Computed values

Ca1 Ge1 Mn2 N4 [P3121] / r²SCAN / magnetic moment: 0.0 μB/atom
ScInS2 [R-3m] / optB86b-vdW / magnetic moment: 0.0 μB/atom
Cu2 O6 Ru1 W1 [C2/m] / r²SCAN / magnetic moment: 0.0 μB/atom
bismuth orthoniobate [P32] / r²SCAN / magnetic moment: 0.0 μB/atom
Al2 Li3 Mn1 Nb1 O7 [P3m1] / r2SCAN+U / magnetic moment: 0.0 μB/atom
La5YGe4 [P1] / r²SCAN (remark: the magnetic order is undecided) / magnetic moment: 0.0 μB/atom
C1 W9 [Amm2] / r²SCAN / magnetic moment: 0.0 μB/atom
Ga1 N3 Zn3 [Pmn21] / r²SCAN / magnetic moment: 0.0 μB/atom
Ge8 La5 [Fdd2] / HSE / magnetic moment: 0.0 μB/atom
MnZr3N5 [P21/m] / r²SCAN / magnetic moment: 0.0 μB/atom
3R-copper aluminum dioxide / r2SCAN+rVV10 / magnetic moment: 0.0 μB/atom
Ca4 Ni1 O5 [Imm2] / r2SCAN+U / magnetic moment: 0.0 μB/atom